Simulation summary

According to r²SCAN, CaHgTi2O6 (C2/c) has a calculated minimum direct band gap of 3.63 eV and a calculated energy gap including spin-orbit interaction of 3.51 eV.

According to HSE06, monoclinic Zn3AsBr3 (Pm, no. 6) has a calculated minimum direct band gap of 2.16 eV and a calculated energy gap including spin-orbit interaction of 2.15 eV.

At the HSE06 level, Cs2Cu(SO4)2·6H2O Tutton's salt shows a calculated minimum direct band gap of 4.58 eV.

At the HSE06 level, orthorhombic LiCaUS4 (Imma, no. 74) shows a calculated minimum direct band gap of 2.42 eV.

According to r²SCAN, monoclinic CaY2F8 (Cm, no. 8) has a calculated minimum direct band gap of 7.92 eV.

According to HSE06, rhombohedral Mg2ScCr3Se8 (R-3m, no. 166) has a calculated minimum direct band gap of 2.19 eV.

According to HSE06, monoclinic Ba2YPaO6 (C2/m, no. 12) has a calculated minimum direct band gap of 5.51 eV, a calculated energy gap including spin-orbit interaction of 5.20 eV and a calculated minimum vertical band gap in the presence of SOC of 5.27 eV.

At the GW (G0W0 from r²SCAN) level, rhombohedral BaCa2(AsO4)2 (R-3, no. 148) shows a calculated minimum direct band gap of 7.20 eV, a QP weight at the VBM of 0.78, a spectral weight of the quasiparticle peak at the CBM of 0.84, a calculated energy gap including spin-orbit interaction of 7.05 eV and a calculated minimum vertical band gap in the presence of SOC of 7.19 eV.

At the HSE06 level, orthorhombic BaSb2S4 (Cmcm, no. 63) shows a calculated minimum direct band gap of 0.64 eV, a calculated energy gap including spin-orbit interaction of 0.52 eV and a calculated minimum vertical band gap in the presence of SOC of 0.52 eV.

According to HSE06, monoclinic LiPdF4 (P21/c, no. 14) has a calculated minimum direct band gap of 2.89 eV.

According to HSE06, triclinic C18H14ClNO4 (P-1, no. 2) has a calculated minimum direct band gap of 4.21 eV and a calculated energy gap including spin-orbit interaction of 4.21 eV.

At the HSE06 level, Ba11P10 (I4/mmm) shows a calculated minimum direct band gap of 0.07 eV and a calculated energy gap including spin-orbit interaction of 0.00 eV.

According to HSE06, monoclinic C6H5FN2O4 (Pc, no. 7) has a calculated minimum direct band gap of 4.66 eV and a calculated energy gap including spin-orbit interaction of 4.63 eV.

At the HSE06 level, trigonal TlErMo2O8 (P-3m1, no. 164) (remark: 4f levels left out) shows a calculated minimum direct band gap of 5.06 eV, a calculated energy gap including spin-orbit interaction of 5.03 eV and a calculated minimum vertical band gap in the presence of SOC of 5.03 eV.

At the HSE06 level, Li3V5O10 (P-1) shows a calculated minimum direct band gap of 2.40 eV.

At the HSE06 level, orthorhombic CeCuInS3 (Cmcm, no. 63) shows a calculated minimum direct band gap of 1.15 eV and a calculated energy gap including spin-orbit interaction of 0.94 eV.